formula; space group; functional; result
YZrCu; P4/nmm; DFT-r2SCAN; "Y 4d PDOS per atom integrated over occupied states 2.1; occupied Y 4d band center relative to the Fermi level -1.33 eV; Zr 4d PDOS per atom integrated over occupied states 3.2; occupied Zr 4d band center relative to the Fermi level -1.59 eV; Cu 3d PDOS per atom integrated over occupied states 9.6; occupied Cu 3d band center relative to the Fermi level -3.50 eV"
Ta-Nb-W compound Ta5Nb2W; Pbam; DFT-r2SCAN; "Ta 5d PDOS per atom integrated over occupied states 3.9; occupied Ta 5d band center relative to the Fermi level -1.91 eV; Nb 4d PDOS per atom integrated over occupied states 4.4; occupied Nb 4d band center relative to the Fermi level -1.84 eV; W 5d PDOS per atom integrated over occupied states 5.0; occupied W 5d band center relative to the Fermi level -2.01 eV"
tantalum indium tin carbide (Ta4InSnC2); P-6m2; DFT-r2SCAN; "Sn 5s PDOS per atom integrated over occupied states 1.4; occupied Sn 5s band center relative to the Fermi level -8.45 eV; Sn 5p PDOS per atom integrated over occupied states 2.8; occupied Sn 5p band center relative to the Fermi level -4.34 eV; C 2p PDOS per atom integrated over occupied states 3.2; occupied C 2p band center relative to the Fermi level -5.36 eV"
rubidium copper cobalt fluoride (Rb3Cu2CoF9); C2; r²SCAN+U; "F 2p PDOS per atom integrated over occupied states 5.8; occupied F 2p band centre relative to the VBM -3.24 eV"
Ba-Ag-Zn-In compound Ba2Ag3Zn4In; P-4m2; DFT-r2SCAN; "In 5s PDOS per atom integrated over occupied states 1.6; occupied In 5s band center relative to the Fermi level -5.37 eV; In 5p PDOS per atom integrated over occupied states 3.2; occupied In 5p band center relative to the Fermi level -2.20 eV"
Hf-Zr-Rh compound Hf2ZrRh; P4/mmm; DFT-r2SCAN; "Hf 5d PDOS per atom integrated over occupied states 2.9; occupied Hf 5d band center relative to the Fermi level -2.07 eV; Zr 4d PDOS per atom integrated over occupied states 3.2; occupied Zr 4d band center relative to the Fermi level -1.28 eV; Rh 4d PDOS per atom integrated over occupied states 8.3; occupied Rh 4d band center relative to the Fermi level -3.19 eV"
titanium tantalum carbide (TiTaC2); R-3m; DFT-r2SCAN; "Ti 3d PDOS per atom integrated over occupied states 2.7; occupied Ti 3d band center relative to the Fermi level -3.78 eV; Ta 5d PDOS per atom integrated over occupied states 3.7; C 2p PDOS per atom integrated over occupied states 3.4; occupied C 2p band center relative to the Fermi level -4.21 eV"
Ni15CuSb4; P4/mmm; DFT-r2SCAN; "Ni 3d PDOS per atom integrated over occupied states 8.9; occupied Ni 3d band center relative to the Fermi level -2.04 eV; Cu 3d PDOS per atom integrated over occupied states 9.7; occupied Cu 3d band center relative to the Fermi level -2.85 eV; Sb 5s PDOS per atom integrated over occupied states 1.6; occupied Sb 5s band center relative to the Fermi level -11.09 eV"